{"formula": "Pt2NiCuAl6", "sg": "Cm", "case": "zinc replacing platinum (next to 8 Al, 2 Cu and 1 Pt), 1 in every 6 substituted", "xc": "PBEsol", "density of states within about 0.4 eV of the Fermi energy [states/eV per atom]": 0.208}
{"formula": "GeSiC", "sg": "Cm", "case": "(010) surface, 6.6 Å film", "xc": "r2SCAN", "work function φ [eV]": 4.65}